Simulation summary

hydroxylated (101) surface of α-cristobalite SiO2, 4.9 OH nm⁻², all single silanols, reaction O-Hf(C5H5)(NMe2)2* + O3 → O-Hf(NMe2)2(C5H5O3)* (oxidant's insertion; following O-H* + HfCp(NMe2)3 → O-Hf(C5H5)(NMe2)2* + HNMe2; the grafted Hf is bonded to one O of the surface), 1.63 nm² cell | r2SCAN+rVV10 | ZPE(TS) − ZPE(separated reactants) 0.03 eV | ZPE(product) − ZPE(separated reactants) 0.11 eV
monoclinic HfO2 [P2_1/c, no. 14], complex formed by a C-for-O substitution and a H interstitial defect (C_O–H_i), on the O site with 3 Hf neighbours at a mean 2.08 Å, net spin 0 μB at charge +3 and 1 μB at charge +2, in a metastable form at charge +2 | HISS (remark: it has rearranged away from the named sites; one charge is never the lowest (negative U); the host also self-traps holes; such values missed their lab check) | photon energy of vertical emission on hole capture at charge +2, if radiative 3.96 eV | vertical optical transition energy for hole ionization at q = +3 6.37 eV
a-InGaZnO4 at a low density of 4.75 g/cm³, O atom (bonded to 1 In, 1 Ga and 2 Zn; 2.68 Å from the defect) at interstitial H (charge -1; as a hydroxyl; nearest metals In at 2.5 Å, Zn at 2.5 Å, In at 2.8 Å, Ga at 2.9 Å and In at 3.0 Å) | LAK on r2SCAN geometries (remark: such values missed their lab check; a learned potential made the glass; metals trap two of the electrons, and in HSE06 such forms are almost never as stable as charge +1) | ¹⁷O NMR quadrupolar coupling parameter C_Q 3.11 MHz
Ru [P6_3/mmc, no. 194], adsorbed N* on the (0001) facet, unreconstructed, with the A step (close-packed, with a square microfacet), on the vicinal (01-19) surface with terraces 10.5 Å wide on average, between A and B steps in turn, one N per 8.1 Å of step, with N at the step, in an hcp hollow, bonded to 2 Ru of the step's edge and 1 Ru of the terrace | r2SCAN+rVV10 on rescaled PBEsol geometries (remark: not checked against measurements) | E − E(most stable terrace site) -0.06 eV
AlN [F-43m, no. 216], shear displacement of 1/2[1-10] across the (111) slip plane, in the glide set | r2SCAN (remark: not checked against measurements) | unstable stacking fault energy γ_usf with relaxation only normal to the slip plane 8669 mJ/m² | position of the unstable stacking fault as a fraction of the slip vector (normal relaxation only) 0.5 | τ_max (relaxed only along the normal) 100.96 GPa
amorphous Al2O3 with 7.2×10¹⁴ OH/cm², reaction Mo(MeCp)(CO)2(NO) → Mo(MeCp)(CO)(NO)* + CO (Mo(MeCp)(CO)2(NO) = dicarbonyl(methylcyclopentadienyl)(nitrosyl)molybdenum) at a full inhibitor layer of bis(dimethylamino)dimethylsilane (bound by SiMe2(NMe2)2 + H* → SiC4H12N* + C2H7N; 1.8 per nm²), less one molecule per cell,, 1.11 nm² cell | r2SCAN+rVV10 (remark: an unconfirmed saddle; one patch of a glass that a learned potential made; the slab has a lower form) | reacting Mo-O distance at the transition state 2.22 Å | reacting Mo-C distance at the transition state 2.37 Å
Sc5Si3 [P63/mcm], r2SCAN structure | LAK + Boltzmann transport with a constant relaxation time (remark: the same calculation in r2SCAN missed its lab check on Hall coefficients for a constant mean free path) | ordinary low-field Hall coefficient R_H for B ∥ a at 295 K (negative for electrons) -7.57 ×10⁻¹⁰ m³/C | low-field ordinary Hall coeff. (295 K, B ∥ c, n-type negative) -13.8 ×10⁻¹⁰ m³/C | 295 K ordinary Hall coeff. (low field, avg. over directions, − for electrons, + for holes) -9.65 ×10⁻¹⁰ m³/C
gaseous MoI3⁻, quintet, anion of: molybdenum triiodide | ωB97X-D3(BJ) | Hirshfeld charge q(Mo) 0.19 e | minimum Hirshfeld charge on a single I atom -0.41 e | maximum Hirshfeld atomic charge q_max(I) -0.37 e | unpaired spin population on molybdenum from Hirshfeld analysis 3.55 | Hirshfeld spin population on each I atom 0.15
N dangling bond (backed by two Si) with added H near the interface of SiO2 on Si3N4, 3.7 Å into the amorphous Si3N4 from interface 2 | HSE06 (remark: one site in one model; a lower structure may be missing; not checked against measurements) | dissociation energy for release of a free H atom, defect charge q = 0 in both initial and final states 5.07 eV | energy required to remove the H atom to a free atom, with the Fermi level at midgap of amorphous Si3N4 3.96 eV | energy required to remove the H atom to a free atom, with the Fermi level at the CBM of amorphous Si3N4 1.74 eV
V_O + H near the interface of a-Al2O3 on bixbyite In2O3(001), 1.9 Å into the amorphous Al2O3 from interface 1 | HSE06 (remark: one site in one model; shallow levels aren't counted; the passivant doesn't stay bonded at the defect; includes a wider rearrangement of the stack; its depth differs with its charge) | q (stable for all E_F in the bixbyite In2O3 gap) 3 e
Si [Fd-3m, no. 227], interstitial copper atom at a 30° Shockley partial dislocation, Burgers vector 1/6⟨112⟩, line along ⟨110⟩, glide plane (111), core structure: glide set, with its core atoms paired along the line, one defect per 15.4 Å of line | r2SCAN | nearest-neighbor distance of Cu at the dislocation core, charge state +1 2.33 Å | Löwdin atomic charge of Cu at the dislocation core (defect charge state +1) 0.84 e | distance from the dislocation core center to the most stable site, q = +1 1.2 Å | percentage excess in Voronoi volume, in the pristine core, at its preferred site in charge state +1 3.7 %
bare Cu(111) slab, H2O adsorbed on a full inhibitor layer of ethanethiol (bound by EtSH → C2H5S* + ½ H2; 6.1 per nm²), 1.48 nm² cell, gas at 10 Pa | transition-state theory on optB88-vdW//r2SCAN+rVV10 (remark: r2SCAN+rVV10 missed its lab check on layers' densities and losses) | lg θ_eq for molecular adsorption at 250 °C, with no reactions considered -8.2
the reaction AlH2(N(CH3)2)* → AlH2* + N(CH3)2* on Mo(110) | RPBE//rev-vdW-DF2 | energy barrier for the surface reaction from the adsorbed initial state 0.46 eV | E_TS relative to the gas-phase reactant -1.52 eV
+2 charged peroxide defect (self-trapped holes) in amorphous indium gallium zinc oxide (In:Ga:Zn = 1:1:2), on atoms within a few Å of an O site at the top of the valence band, originally bonded to Zn at 1.95 Å, Zn at 2.02 Å, In at 2.12 Å, In at 2.35 Å, Fermi level at the conduction band minimum, against the perfect film | DD-PBE0 (remark: a learned potential made the glass; not checked against measurements, and a related check on crystals missed; one site in one model) | energy required to form the defect in charge state +2 4.81 eV
freestanding ZrO2 membrane with (001) faces and 6 cation layers, derived from the tetragonal P42/nmc polymorph, indexed on a 3.6 × 3.6 × 5.2 Å cell, with 2 × (O replaced by 2 F) on each face per 26 Å² cell | r2SCAN+rVV10 (remark: not checked against measurements; it may have no barrier to the lower form; only metastable) | average metal–fluorine bond distance for F bonded to 2 cations on the side with the lower vacuum level 2.11 Å | average net charge from Bader partitioning for fluorine bonded to 2 cations at the surface with the lower vacuum energy level -0.75 e | average metal–oxygen bond distance for O bonded to 2 cations on the side with the lower vacuum level 1.94 Å | average net charge from Bader partitioning for oxygen bonded to 2 cations at the surface with the lower vacuum energy level -1.15 e
180° domain wall on (010) in ferroelectric orthorhombic Pca2_1 Hf0.5Zr0.5O2 with Al substituted for Hf at the wall, with the tetragonal pattern reversed and the polar layers in register, which is locally Pbca, cations ordered in planes that alternate along c, charge -1, defect at (0, 0, 0) of the non-polar parent's cell, one defect per 53 Å² of wall, wall moving with oxygen crossing the cation plane | PBEsol on r2SCAN+rVV10 geometries (remark: not checked against measurements) | ΔE‡ for motion of the undefected domain wall, same area of wall 0.729 eV
amorphous In-Ga-Zn oxide (In:Ga:Zn = 10:1:1), In atom (bonded to 6 O; 2.75 Å from the defect) at interstitial H (charge -1; as a hydroxyl; nearest metals Ga at 2.4 Å, In at 2.4 Å, Zn at 2.6 Å, In at 2.8 Å and In at 3.1 Å) | LAK on r2SCAN geometries (remark: such values missed their lab check, which had only other elements; a learned potential made the glass; metals trap two of the electrons, and in HSE06 such forms are almost never as stable as charge +1; includes a lasting rearrangement of the glass) | C_Q (e²qQ/h) of ¹¹⁵In 248 MHz
adsorbed SiCl layer on the Si-terminated (210) surface of HfSi (lattice constants b < c < a), 1.07 nm² cell | optB88-vdW//rev-vdW-DF2 (remark: not checked against measurements; at best metastable in rev-vdW-DF2; lies above a mixture of thinner and denser layers in rev-vdW-DF2) | average formation energy ΔE_form per adsorbed species at 7.5 adsorbates/nm², with gaseous SiH4, HCl and H2 as references -1.18 eV
amorphous TiO2 with 4.1 OH per nm², reaction O-H* + TiCl4 → O-TiCl3* + HCl at a full inhibitor layer of bis(dimethylamino)dimethylsilane (bound by SiMe2(NMe2)2 + H* → SiC4H12N* + C2H7N; 2.0 per nm²), 1.46 nm² cell | r2SCAN+rVV10 (remark: not checked against measurements; from a constrained structure, not a true saddle; one patch of a glass that a learned potential made; the products lie above the transition state) | TS energy relative to separated reactants -0.21 eV | transition-state energy difference between the inhibited and uninhibited surfaces (inhibited − uninhibited, each at its best site) 0.86 eV
amorphous oxide with a metal composition of In:Ga:Zn = 4:2:3, Ga atom (bonded to 4 O; 3.25 Å from the defect) at an O vacancy (charge 0; the missing O was bonded to 1 In, 1 Ga and 2 Zn; nearest metals Ga at 1.7 Å, Zn at 1.9 Å, Zn at 2.0 Å, In at 2.9 Å and Ga at 3.2 Å) | LAK on r2SCAN geometries (remark: such values missed their lab check; a learned potential made the glass) | ⁷¹Ga quadrupolar coupling constant C_Q 20.9 MHz
the Σ21 (541)[-111] symmetric tilt grain boundary in bcc Fe | r2SCAN (remark: not checked against measurements; r2SCAN probably overstates its magnetism) | work of separation 3.99 J/m²
gaseous Sn(NMe2)2⁺, doublet, cation of: bis(dimethylamido)tin | ωB97X-D3(BJ) | zero-point energy E_ZP 4.432 eV
amorphous In2O3, O atom (bonded to 3 In; 3.67 Å from the defect) at an O vacancy holding one H (charge +1; as H on metal; the missing O was bonded to 4 In; nearest metals In at 2.2 Å, In at 2.2 Å, In at 2.4 Å, In at 2.6 Å and In at 3.6 Å) | r2SCAN (remark: not checked against measurements; a learned potential made the glass; includes a lasting rearrangement of the glass; without the cell's charged background, about 0.2 eV higher per unit of positive charge; with the core hole its sign may differ) | initial-state chemical shift of the O 1s binding energy from its mean in the defect-free film -0.35 eV | ΔE_B(O 1s, initial state) with respect to the same site in the defect-free cell 0.18 eV
polar orthorhombic HfO2 doped with 6.25% Si (cation-site basis), dopant-ordered by filling adjacent cation planes perpendicular to the Pca2_1 c axis in turn, stress-free, Hf30Si2O64 cell, single domain, axis 1 the long one and 3 along the polarization as counted from fluorite | r2SCAN+rVV10 (remark: not checked against measurements) | elastic constant C11 332 GPa | elastic constant C22 392 GPa | elastic constant C33 401 GPa | elastic constant C23 134 GPa | elastic constant C13 104 GPa | elastic constant C12 132 GPa
gas-phase dissociative electron attachment e⁻ + Al(vinyl)Cl → Al(vinyl)⁻ + Cl | PBE0-D3(BJ)//ωB97X-D3(BJ) (remark: not checked against measurements) | thermodynamic energy threshold E_thr at 0 K 3.41 eV
amorphous Si3N4 with 4.3 NH2 and 4.3 NH per nm², reaction N-H* + MoO2Cl2 → N-MoO2Cl* + HCl at a full inhibitor layer of CF3COOH (bound by CF3COOH + NH2* → C2O2F3* + NH3; 3.4 per nm²), 1.16 nm² cell, gas at 10 Pa | transition-state theory on rev-vdW-DF2//r2SCAN+rVV10 (remark: not checked against measurements; its edge-sharing tetrahedra may be unusually reactive; one patch of a glass that a learned potential made; the slab has a lower form; with estimated vibrations) | base-10 logarithm of the per-site net rate in s⁻¹ at 250 °C, assuming no competing reactions -7.8 | base-10 logarithm of the per-site net rate in s⁻¹ at 400 °C, assuming no competing reactions -6.2 | base-10 logarithm of the per-site net rate in s⁻¹ at 550 °C, assuming no competing reactions -5.1
amorphous In-Zn oxide (In:Zn = 1:3), O atom (bonded to 2 In and 2 Zn; 3.80 Å from the defect) at an O vacancy holding one H (charge +1; as H on metal; the missing O was bonded to 2 In and 2 Zn; nearest metals Zn at 1.8 Å, Zn at 2.3 Å, In at 2.5 Å, In at 2.6 Å and Zn at 2.8 Å) | r2SCAN (remark: such values missed their lab check; a learned potential made the glass) | ¹⁷O NMR quadrupolar coupling parameter C_Q 2.07 MHz | electric-field-gradient (EFG) asymmetry η 0.34
amorphous Ta2O5, one H2O molecule, at one cell's lowest site, centred 2.3 Å from the nearest atom of the undisturbed glass, closest contact H to O 1.75 Å | PBE0-D3(BJ) on r2SCAN+rVV10 geometries (remark: not checked against measurements; a learned potential made the glass; for the intact gas, which may also react with the glass) | E(host + dissolved gas) − E(host) − E(free gas) -1.12 eV
the gas-phase reaction P(NEtMe)3 → P(NHMe)(NEtMe)2 + C2H4 | CCSD(T)//PBE0-D3(BJ) (remark: not checked against measurements) | Δ‡H at 298 K (one step) 271.0 kJ mol⁻¹
gas-phase ligand exchange Ru(EtCp)(dmpd) + AlH3 → RuH(EtCp) + AlH2(dmpd), dmpd: 2,4-dimethylpentadienyl | transition-state theory with Eckart tunneling on PW6B95-D3(BJ)//ωB97X-D3(BJ) (remark: not checked against measurements; in ωB97M-V at 300 °C it's limited by the products' separation, so only an upper bound; one step's saddle wasn't found in DFT) | log₁₀[k_∞(100 °C)/(cm³ molec⁻¹ s⁻¹)] -36.9 | log₁₀[k_∞(200 °C)/(cm³ molec⁻¹ s⁻¹)] -30.3 | log₁₀[k_∞(300 °C)/(cm³ molec⁻¹ s⁻¹)] -25.9 | log₁₀[k_∞(400 °C)/(cm³ molec⁻¹ s⁻¹)] -22.9
cyclic surface species [CH(SiCl3)CHCHCHCH] on the Si termination of TaSi2(10-12) | detailed balance with unit sticking on r2SCAN+rVV10//rev-vdW-DF2 (remark: the same calculation in rev-vdW-DF2 missed its lab check on binding energies) | log10 k_des(200 °C) in s⁻¹ 4.1 | log10 k_des(300 °C) in s⁻¹ 6.7 | log10 k_des(400 °C) in s⁻¹ 8.5
wurtzite AlN with B on 4.17% of the cation sites, (0001) film at -2% biaxial strain, one quasi-random Al46B2N48 cell, uniform polarization reversal through the layered hexagonal structure | LDA (remark: not checked against measurements) | energy barrier for polarization reversal 560.1 meV per formula unit | energy difference between the reversed and initial states at fixed dopant positions 0.0 meV per formula unit